DFT results

Task: estimate the r2SCAN meta-GGA result for a (01-12)-oriented Ag17 Ca2 surface (R-3m).
Answer: electron work function 3.75 eV

Task: estimate the r2SCAN meta-GGA result for Al1 Cu6 F42 Gd1 Sb6 (P-1).
Answer: volume 14.2 Å^3/atom

Measurements on PdBi2 (I4/mmm) find a density of 11.87 g/cm³ (β, X-ray density).
Q: What does r2SCAN meta-GGA give for tetragonal PdBi2?
A: The density is 11.50 g/cm^3, the energy above the convex hull of competing phases is 63 meV/atom, the E_coh is 3.04 eV atom⁻¹ and the DOS at EF is 0.43 per eV per atom.

Q: What does DFT (PBEsol) give for In12 Sn5 Te12 (I-43m)?
A: The density is 5.64 g/cm^3 and the energy above the convex hull of competing phases is 38 meV/atom.

Task: estimate the r2SCAN meta-GGA result for LiNiAlBr6 (R3).
Answer: volume 25.7 Å^3/atom

Q: What does RPBE give for a (011)-oriented Mn1 W1 Zr1 surface (Imma)?
A: The hydrogen adsorption energy calculated with the RPBE functional is -0.63 eV, the nitrogen adsorption energy calculated with the RPBE functional is -1.48 eV and the RPBE adsorption energy difference E_ads(H) − E_ads(N) is 0.85 eV.

Task: estimate the r²SCAN+rVV10 result for As4 Ba2 Mg1 Zn3 (P42/mcm).
Answer: modulus of elasticity in shear 30 GPa and Young's modulus 75 GPa

Task: estimate the r2SCAN meta-GGA result for B4 Ba2 In4 La1 N4 (P-6m2).
Answer: volume 21.1 Å^3/atom

Q: What does r2SCAN meta-GGA give for Cu12 Ge1 Te16 V4 (I-43m)?
A: The highest magnetic moment on any atom is 1.04 μ_B and the magnetization is 0.00 T.

Q: What does r2SCAN meta-GGA give for a (20-23)-oriented Rh2 Y1 surface (P63/mmc)?
A: The E_surf is 1.96 J/m².

Task: estimate the r2SCAN meta-GGA result for Mg2 Ni1 Y1 (Cmcm).
Answer: density 3.76 g/cm^3, energy above the convex hull of competing phases -3 meV/atom, E_coh 3.27 eV atom⁻¹ and DOS at EF 0.50 per eV per atom

Q: What does r2SCAN meta-GGA give for Sr4GeSi3O8(OH)8 (C2)?
A: The magnetization M is 0.00 Bohr magnetons per atom.

Q: What does r²SCAN+rVV10 give for Ga3 Mn2 Se6 (C2/m)?
A: The density is 4.91 g/cm^3, the energy above the convex hull of competing phases is 85 meV/atom and the E_coh is 3.63 eV atom⁻¹.

Task: estimate the DD-r²SCANH result for Al2VO4(PO4) (C2).
Answer: lowest direct band-to-band transition energy minus band gap in DD-r2SCANH 0.13 eV

Q: What does HSE06 hybrid DFT give for NaAlSiO4 (I-4)?
A: The calculated smallest valence-to-conduction band separation at the same k-point is 6.80 eV.

Q: What does r2SCAN meta-GGA give for Hf13Mo3N16 (Pm-3m)?
A: The bulk modulus B0 is 281 GPa.